First-principles data

YAl3C3 (P6_3/mmc, No. 194), substitutional tin impurity at the aluminum site (SnAl) (3-fold site), 1-in-18 replacement | DFT (PBEsol) | computed HOMO-LUMO gap: 0.000 eV
RbLiCrO4 (P31c, No. 159), substitutional fluorine impurity at the oxygen site (FO) (5-fold site), 4.17% F-doped | hybrid DFT (HSE06) | computed HOMO-LUMO gap: 2.566 eV | total spin magnetic moment of the cell: 1 Bohr magnetons | largest local spin magnetic moment μ_spin: 0.939 Bohr magnetons
In5PAs3Sb (C2, No. 5), substitutional sulfur impurity at the arsenic site (SAs) (site 2 of 3), 1-in-9 replacement | DFT (PBEsol) | computed HOMO-LUMO gap: 0.000 eV
ZnGaAlSe3Te (P1, No. 1), substitutional arsenic impurity at the tellurium site (AsTe), 1-in-5 replacement | DFT-LDA | computed HOMO-LUMO gap: 0.259 eV
dibarium silicide (P31m, No. 157), substitutional gallium impurity at the silicon site (GaSi) (3-fold site), 1-in-9 replacement | DFT (r2SCAN) | computed HOMO-LUMO gap: 0.000 eV
glaserite-type Rb3NaRu2O8 | B3PW91 | computed HOMO-LUMO gap: 2.660 eV | largest local spin magnetic moment μ_spin: 1.113 Bohr magnetons
Cd3Hg2SeTe4 (R3m, No. 160) | DFT (r2SCAN) | computed HOMO-LUMO gap: 0.080 eV
Ba2OsInO6 (Fm-3m, No. 225), substitutional lanthanum impurity at the barium site (LaBa), 1-in-8 replacement | optB86b-vdW (remark: not the ground state) | computed HOMO-LUMO gap: 0.000 eV
21R-silicon carbide, substitutional sulfur impurity at the carbon site (SC) (site 6 of 7), 14.3% S-doped | hybrid DFT (HSE06) | computed HOMO-LUMO gap: 0.204 eV
Ag2BiO3 (Pnn2, No. 34), substitutional gold impurity at the silver site (AuAg) (3-fold site), 1-in-8 replacement | HSEsol | computed HOMO-LUMO gap: 2.060 eV
Sn4Ge4SeTe7 (P1), neutral Sn-on-Te antisite (site 6 of 7), 32-atom cell | DFT (PBEsol) | computed HOMO-LUMO gap: 0.000 eV
magnesium metagermanate ilmenite, substitutional ruthenium impurity at the germanium site (RuGe), 1-in-8 replacement | DD-r²SCANH | computed HOMO-LUMO gap: 3.859 eV | total spin magnetic moment of the cell: 2 Bohr magnetons | largest local spin magnetic moment μ_spin: 1.682 Bohr magnetons